Simulation summary

Within r2SCANh, LiSrN (space group P42/mmc) is found to have a calculated maximum gap around the Fermi energy of 1.177 eV and a calculated energy of the lowest unoccupied state relative to the highest occupied state of 1.177 eV.